Calculated properties

crystal & case & functional & remark & transition level below conduction band (+1/-1) [eV] \\
\hline
one N atom replacing one O atom in a-InGaZnO$_{4}$ at a reduced density of 5.24 g/cm³ & O site originally coordinated by two Ga at 1.84 and 1.84 Å and one Zn at 2.04 Å & r2SCAN & a learned potential made the glass; not checked against measurements, and a related check on crystals missed; the RPA puts such levels lower in energy; one site in one model & 0.55 \\